compound, space group, system, functional, theoretical largest energy gap near the Fermi level [eV], theoretical energy gap between occupied and unoccupied states [eV]
trigonal ZrSiC2, P3m1, "neutral silicon-on-zirconium antisite (site 3 of 3), supercell size: 36 atoms", HSE06@PBE, 0.997, 0.997